Simulation summary

* Nb5Ba5O14 (space group P2/m), neutral O vacancy, oxygen chemical potential at its upper limit: DFT (r2SCAN) defect formation energy 6.20 eV
* TaUC2 (space group P63/mmc), neutral C vacancy, carbon chemical potential at its upper limit: DFT (r2SCAN) defect formation energy 2.01 eV
* InAs2O6 (space group P63), neutral O vacancy, oxygen chemical potential at its upper limit: hybrid DFT (HSE06) defect formation energy 2.33 eV
* HfCaN2 (space group R-3m), neutral N vacancy, nitrogen chemical potential at its upper limit: DFT (r2SCAN) defect formation energy 3.62 eV
* ordered Hg0.25Cd0.75O (space group Cmmm), neutral Cd vacancy, cadmium chemical potential at its upper limit: DFT (r2SCAN) defect formation energy 3.18 eV
* K2Mo3O10 (space group C2/c), neutral O vacancy, O-rich: DFT (r2SCAN) defect formation energy 3.43 eV
* Li8Hf3TiN8 (space group P3m1), neutral N vacancy, N-rich: DFT (r2SCAN) defect formation energy 3.97 eV
* Al2GaSe3 (space group C2/c), neutral Se vacancy, selenium chemical potential at its upper limit: r2SCAN+D4 defect formation energy 3.55 eV
* CaAl12O19 (space group P63/mmc), neutral O vacancy, O-rich: DFT (r2SCAN) defect formation energy 6.83 eV
* CaSc4Al6O16 (space group C2/m), neutral O vacancy, O-rich: DFT (r2SCAN) defect formation energy 6.68 eV
* AgCs2Cl3 (space group Pnma), neutral Ag vacancy, silver chemical potential at its upper limit: r2SCAN+rVV10 defect formation energy 1.65 eV
* BeIr4Fe2Mg (space group I41/amd), neutral Fe vacancy, iron chemical potential at its upper limit: DFT (r2SCAN) defect formation energy 3.17 eV
* MgBi4S7 (space group Cm), neutral Bi vacancy, bismuth chemical potential at its upper limit: r2SCAN+rVV10 defect formation energy 2.79 eV
* Ti19Hf18Si17 (space group R3m), neutral Ti vacancy, titanium chemical potential at its upper limit: DFT (r2SCAN) defect formation energy 0.57 eV
* AlSr3LiSb2Se2 (space group P2/m), neutral Se vacancy, selenium chemical potential at its upper limit: DFT (r2SCAN) defect formation energy 5.16 eV
* IrNiLa2O6 (space group P21/c), neutral O vacancy, oxygen chemical potential at its upper limit: r2SCAN+U defect formation energy 3.97 eV
* Re2BiO6 (space group C2/c), neutral O vacancy, oxygen chemical potential at its upper limit: DFT (r2SCAN) defect formation energy 4.02 eV
* BeBaTe2 (space group I-42d), neutral Be vacancy, beryllium chemical potential at its upper limit: DFT (r2SCAN) defect formation energy 1.13 eV
* La4CuAl3O12 (space group P-1), neutral O vacancy, O-rich: DFT (r2SCAN) defect formation energy 2.29 eV
* ULiN2 (space group I41/amd), neutral N vacancy, nitrogen chemical potential at its upper limit: DFT (r2SCAN) defect formation energy 3.65 eV
* CaIrO4 (space group P21), neutral O vacancy, O-rich: DFT (r2SCAN) defect formation energy 1.79 eV
* Pt3Cd7 (space group Imm2), neutral Pt vacancy, Pt-rich: DFT (r2SCAN) defect formation energy 0.01 eV
* chalcopyrite silver indium ditelluride, neutral In vacancy, indium chemical potential at its upper limit: r2SCAN+rVV10 defect formation energy 2.76 eV
* ferrous dititanate (space group Cmcm), neutral Fe vacancy, iron chemical potential at its upper limit: r2SCAN+U defect formation energy 1.91 eV